At the DFT-r2SCAN level, the FeNaFr2Cl6 (110) surface [Fm-3m] (7.3-Å-thick slab) (remark: doubtful: the result may have an error that comes from the set-up or the analysis) shows a max. atomic spin moment ms of 4.017 Bohr magnetons.

At the DFT-HSE06 level, the FeTlBr4 (001) surface [Pnna] (5.1-Å-thick slab) (remark: not the ground state) shows a max. atomic spin moment ms of 4.002 Bohr magnetons.

According to DFT-PBEsol, the CrMgRbF6 (11-20) surface [P312] (5.2-Å-thick slab) has a max. atomic spin moment ms of 2.384 Bohr magnetons.

At the DFT-HSE06 level, the NiCo2Rb2S4 (110) surface [Fmmm] (7.3-Å-thick slab) shows a max. atomic spin moment ms of 1.936 Bohr magnetons.

At the DFT-HSE06 level, the V2BaF6 (11-20) surface [P-31m] (8.3-Å-thick slab) (remark: not the ground state) shows a max. atomic spin moment ms of 2.446 Bohr magnetons.

According to DFT-r2SCAN, MgRhF6 [R-3] has a max. atomic spin moment ms of 0.636 Bohr magnetons.

At the HLE16 level, V2Co2MgO8 [C2/m] shows a max. atomic spin moment ms of 2.583 Bohr magnetons.

According to LDA+U, plutonium(III) chloride [P63/m] has a max. atomic spin moment ms of 4.777 Bohr magnetons.

According to DFT-PBEsol, the MnMgF4 (001) surface [C2/c] (3.6-Å-thick slab) has a max. atomic spin moment ms of 4.320 Bohr magnetons.

According to DFT-r2SCAN, OsKOCl4 [C2/m] (remark: doubtful) has a max. atomic spin moment ms of 0.445 Bohr magnetons.

At the DFT-r2SCAN level, GdKTe2 [R-3m] shows a max. atomic spin moment ms of 7.059 Bohr magnetons.

According to DFT-HSE06, CrRbSe2 [R-3m] has a max. atomic spin moment ms of 3.217 Bohr magnetons.